When interstitial-type H defect near the boundary of non-crystalline Al2O3 on non-crystalline InGaZn4O7 (2.2 Å into the amorphous InGaZn4O7 from interface 1, bonded to 1 O at charge +1, bonded to 2 Ga at charge -1) is calculated with HISS (remark: one site in one model; a metastable level in HSE06; the same calculation in HSE06 missed its lab check), the transition level above valence band of amorphous InGaZn4O7 (0/-1) is 2.06 eV. When oxygen vacancy near the a-HfO2/a-InGaZn4O7 interface (6.7 Å into the amorphous InGaZn4O7 from interface 1) is calculated with HISS (remark: one site in one model; a metastable level in HSE06; the same calculation in HSE06 missed its lab check), the transition level above valence band of amorphous InGaZn4O7 (+1/0) is 2.35 eV.